At the PBE level, Ag<sub>2</sub>NbO<sub>6</sub>Ta in C2/c, #15 shows a ρ of 6.643 g/cc, a nearest-neighbor distance averaged over all atoms of 2.048 Å, a lattice parameter along the a axis of 5.331 Å, a lattice parameter b of 9.516 Å, a lattice parameter c of 11.80 Å and a cell angle beta (conventional cell) of 102.1 °.
According to PBE+D3(BJ), B<sub>3</sub>InN<sub>4</sub> in P-6m2, #187 has a ρ of 3.490 g/cc, a nearest-neighbor distance averaged over all atoms of 1.701 Å, a lattice parameter along the a axis of 2.946 Å and an average distance from the In site to its 3 nearest neighbors of 1.701 Å.
According to PBEsol, GeIr<sub>2</sub>Ni<sub>6</sub>Si<sub>3</sub> in Pm, #6 has a ρ of 10.61 g/cc, a nearest-neighbor distance averaged over all atoms of 2.326 Å, a lattice parameter along the a axis of 5.168 Å, a lattice parameter b of 3.729 Å, a lattice parameter c of 7.254 Å and a cell angle beta (conventional cell) of 90.36 °.
At the rev-vdW-DF2 level, CoNiO4 in Amm2 shows a ρ of 5.585 g/cc, a nearest-neighbor distance averaged over all atoms of 1.852 Å, a lattice parameter along the a axis of 3.849 Å, a lattice parameter b of 2.779 Å, a lattice parameter c of 10.10 Å and an average distance from the Ni site to its 6 nearest neighbors of 1.905 Å.
At the LDA level, AlGaN<sub>8</sub>Y<sub>6</sub> in C2/m, #12 shows a ρ of 6.088 g/cc, a nearest-neighbor distance averaged over all atoms of 2.298 Å, a lattice parameter along the a axis of 21.29 Å, a lattice parameter b of 3.320 Å, a lattice parameter c of 5.751 Å and a cell angle beta (conventional cell) of 95.16 °.
According to PBEsol, CuAu-type As<sub>2</sub>GaIn has a ρ of 5.468 g/cc, a nearest-neighbor distance averaged over all atoms of 2.513 Å, a lattice parameter along the a axis of 4.146 Å, a lattice parameter c of 5.906 Å and an average distance from the As site to its 4 nearest neighbors of 2.547 Å.
According to PBEsol, OsTcO6 in P4/mmm has a ρ of 6.138 g/cc, a lattice parameter along the a axis of 5.279 Å, a lattice parameter c of 3.729 Å and an average distance from the Os site to its 6 nearest neighbors of 1.873 Å.
At the PBEsol level, CuO<sub>3</sub>Sn in C2/m, #12 shows a ρ of 6.243 g/cc, a nearest-neighbor distance averaged over all atoms of 1.977 Å, a lattice parameter along the a axis of 11.20 Å, a lattice parameter b of 3.237 Å, a lattice parameter c of 7.210 Å and a cell angle beta (conventional cell) of 110.5 °.
At the PBEsol level, AlInO<sub>4</sub>Sr in R3m, #160 shows a ρ of 5.220 g/cc, a nearest-neighbor distance averaged over all atoms of 2.024 Å, a lattice parameter along the a axis of 3.424 Å, a lattice parameter c of 27.57 Å and an average distance from the Sr site to its 4 nearest neighbors of 2.284 Å.
According to PBEsol, Al<sub>2</sub>CaO<sub>6</sub>Zr in Imm2, #44 has a ρ of 4.711 g/cc, a nearest-neighbor distance averaged over all atoms of 1.936 Å, a lattice parameter along the a axis of 5.202 Å, a lattice parameter b of 7.399 Å, a lattice parameter c of 5.151 Å and an average distance from the Ca site to its 5 nearest neighbors of 2.338 Å.
At the PBE level, Al<sub>3</sub>As<sub>4</sub>In in P-4m2, #115 shows a ρ of 4.127 g/cc, a nearest-neighbor distance averaged over all atoms of 2.510 Å, a lattice parameter along the a axis of 4.130 Å, a lattice parameter c of 11.69 Å and an average distance from the In site to its 4 nearest neighbors of 2.640 Å.
According to rev-vdW-DF2, CuNi<sub>3</sub>O<sub>4</sub> in Fmmm, #69 has a ρ of 6.881 g/cc, a nearest-neighbor distance averaged over all atoms of 2.007 Å, a lattice parameter along the a axis of 5.792 Å, a lattice parameter b of 5.794 Å, a lattice parameter c of 8.733 Å and an average distance from the Ni site to its 4 nearest neighbors of 2.039 Å.